Computed values

VWMo2 (space group P4/mmm) was studied in DFT (r2SCAN), where its interband ε2 (3 eV) equals 22 and its interband ε2 (5 eV) equals 18. The 99Ru Mössbauer spectrum of Ta₂NbRu (space group P4/mmm, #123) was studied in DFT (r2SCAN), where its isomer shift against Ru metal (Ru) equals 0.01 mm/s, its quadrupole coupling (Ru) equals 0.73 mm/s, its field gradient Vzz (Ru) equals 9.39 ×10²¹ V/m² and its field gradient's asymmetry (Ru) equals 0.00. Within DFT (r2SCAN), Ba4Rh3NbO12 (space group R-3m) is found to have a nearest neighbours (Nb–O) of 1.99 Å, a nearest neighbours (Rh–O) of 2.01 Å and a nearest neighbours (Ba–O) of 2.78 Å. Within r2SCAN with spin–orbit coupling, MgGa₂SiAs₄ (space group I4̄2m, #121) is found to have a valence split off energy of 0.30 eV, a valence spin splitting of 1 meV, a valence spin splitting coefficient α of 0.12 eV Å and a conduction spin splitting of 0.00 meV.